DFT (PBE) gives Ta3Zr2CrN6 [P3m1] (on the lattice of Ta3Mo2CrN6) an electronic density of states near the Fermi level (within about 0.4 eV) of 0.412 states/eV per atom.
DFT (PBE) gives Co3Ni5B4 [Amm2] (-2% biaxial strain in the (001) plane) an electronic density of states near the Fermi level (within about 0.4 eV) of 0.870 states/eV per atom, a spin polarisation near the Fermi level of -23.98 %, a maximum local spin moment of 0.777 μB, an energy difference ΔE with respect to the unstrained lattice of 10.37 meV/atom and an average in-plane stress (σ_xx + σ_yy)/2 (tensile > 0) of -9.428 GPa.
DFT (PBE) predicts that CaMgPt6O8 [Pm-3] (+3% biaxial strain in the (110) plane, other dimensions held) (remark: doubtful) has an electronic density of states near the Fermi level (within about 0.4 eV) of 0.254 states/eV per atom.
DFT-LDA predicts that Ta7WC6Si2 [Cm, monoclinic] ([001] axis strained uniaxially by +1.6%) has an electronic density of states near the Fermi level (within about 0.4 eV) of 0.396 states/eV per atom.